First-principles data

La₂BaN₂ in I4/mmm, on the lattice of BaY2N2 by r2SCAN → D(E) averaged from about 0.2 eV below to about 0.2 eV above E_F 0.335 states/eV per atom
V₄W₄Ta in I4/mmm by PBEsol → D(E) averaged from about 0.2 eV below to about 0.2 eV above E_F 0.971 states/eV per atom, Hill shear modulus 66.34 GPa, E_Hill 182.9 GPa, elastic modulus C11 376.8 GPa, elastic modulus C12 186.6 GPa, elastic modulus C13 189.8 GPa
AsGa₃N₄ in Pmm2, on the lattice of InGa3N4 by r2SCAN → D(E) averaged from about 0.2 eV below to about 0.2 eV above E_F 0.105 states/eV per atom
MnInOSe in P4/nmm by PBEsol+U+SOC → D(E) averaged from about 0.2 eV below to about 0.2 eV above E_F 0.588 states/eV per atom, maximum atom-resolved spin moment 4.333 Bohr magnetons, maximum on-site orbital magnetic moment (absolute value) 0.007 Bohr magnetons
IrRu in P3̄m1, -3% biaxial strain in the (0001) plane by PBEsol (remark: doubtful: the average over energy may be far from the value at the Fermi level itself, and can even change the other way) → D(E) averaged from about 0.2 eV below to about 0.2 eV above E_F 0.880 states/eV per atom
In₂Mn₂LaB in P4/mmm by r2SCAN+SOC → D(E) averaged from about 0.2 eV below to about 0.2 eV above E_F 0.606 states/eV per atom, maximum atom-resolved spin moment 3.366 Bohr magnetons, maximum on-site orbital magnetic moment (absolute value) 0.014 Bohr magnetons
orthorhombic SnTi₃, +2.25% shear strain between [100] and [010] by HSE06 → D(E) averaged from about 0.2 eV below to about 0.2 eV above E_F 0.604 states/eV per atom, E_strained − E_unstrained 0.968 meV/atom, shear stress σ_s 0.778 GPa
AlNbTiC in P3̄m1 by rSCAN → D(E) averaged from about 0.2 eV below to about 0.2 eV above E_F 0.291 states/eV per atom
La2Cu2AlInGa4 in Pmm2, -0.75% biaxial strain in the (100) plane by mBEEF → D(E) averaged from about 0.2 eV below to about 0.2 eV above E_F 0.273 states/eV per atom, E_strained − E_unstrained 0.799 meV/atom, average in-plane stress (tensile positive) -1.287 GPa
Ni₂CoNb₃Si₃ in P3m1, +0.5% biaxial strain in the (0001) plane by PBEsol (remark: doubtful: the average over energy may be far from the value at the Fermi level itself, and can even change the other way) → D(E) averaged from about 0.2 eV below to about 0.2 eV above E_F 0.503 states/eV per atom
CoNiRu6 in Cmmm, on the lattice of CoNiCu6 by r2SCAN → D(E) averaged from about 0.2 eV below to about 0.2 eV above E_F 1.120 states/eV per atom, spin polarization around the Fermi energy -7.75 %, maximum atom-resolved spin moment 1.901 Bohr magnetons
CoPt4Zn in P4/mmm by HISS → D(E) averaged from about 0.2 eV below to about 0.2 eV above E_F 0.291 states/eV per atom, spin polarization around the Fermi energy -5.55 %, maximum atom-resolved spin moment 2.440 Bohr magnetons
HfAu₂Rb₂Te₄ in C2/m by MS-B86bl → D(E) averaged from about 0.2 eV below to about 0.2 eV above E_F 0.108 states/eV per atom
CuGd₂O₄ in I4/mmm, -0.8% uniaxial strain along [100] by PBEsol → D(E) averaged from about 0.2 eV below to about 0.2 eV above E_F 0.111 states/eV per atom, spin polarization around the Fermi energy 11.29 %, maximum atom-resolved spin moment 6.772 Bohr magnetons, E_strained − E_unstrained 0.540 meV/atom, uniaxial normal stress (compression negative) -1.587 GPa
Ti₃PO₂ in P3̄m1 by PBEsol → D(E) averaged from about 0.2 eV below to about 0.2 eV above E_F 0.701 states/eV per atom
Al₄Cr₃ in I4/mmm by TASK → D(E) averaged from about 0.2 eV below to about 0.2 eV above E_F 0.332 states/eV per atom, spin polarization around the Fermi energy -12.77 %, maximum atom-resolved spin moment 2.561 Bohr magnetons